La2TiVO6 (P21/c), double counting: following, kelvin: 1000, wavelength: 633; r2SCAN+DMFT at 1000 K with no U on the anions, paramagnetic, at long wavelengths; DMFT refractive index n in the long-wavelength limit: 2.29